First-principles data

formula & case & theory & remark & 300 °C reverse rate constant per site at unit coverages, log10(k/s⁻¹) \\
\hline
reaction Ru(cyclo[CH2CHCHCHCHCH])(PhEt)* → Ru(PhEt)* + cyclo[CH2CHCHCHCHCH]* on Ru(0001) & PhEt: ethylbenzene & harmonic transition-state theory on RPBE//rev-vdW-DF2 & only an estimate, as no saddle converged & -2.5 \\